First-principles data

## Ti₆Nb₃NiPd₂ (Cmmm), [100]–[001] shear strain: +1.12%
HSE results
density of states within about 0.4 eV of the Fermi level: 0.744 states/eV per atom
energy relative to the unstrained cell: 0.418 meV/atom
shear stress: 0.736 GPa

## MgPt₆Cu (Fm3̄m)
r²SCAN results
energy of formation: -0.37 eV per atom